S substituting for Mo at the (112)[1-10] symmetric tilt grain boundary in C11b MoSi2, 1.22 solute atoms per nm² / r²SCAN / nearest-neighbour S–Si spacing (minimum) 2.34 angstrom / nearest-neighbour S–Mo spacing (minimum) 2.57 angstrom / expansion normal to the boundary relative to the clean boundary 0.07 angstrom
S on the Ti sublattice at the (011) twin in C54 TiSi2, areal solute density 3.53 atoms/nm², lattice parameters ordered a < b < c / r²SCAN / nearest-neighbour S–Si spacing (minimum) 2.25 angstrom / nearest-neighbour S–Ti spacing (minimum) 2.59 angstrom / q_Bader(S solute) -1.27 e / expansion normal to the boundary relative to the clean boundary 0.13 angstrom
RuSi (space group Pm-3m), interstitial S, most stable site, S next to 2 Si and 4 Ru / r²SCAN / nearest S–Si separation 2.07 angstrom / nearest S–Ru separation 2.20 angstrom / separation of the sulfur atom from the closest ideal S-neighboring silicon lattice site 1.48 angstrom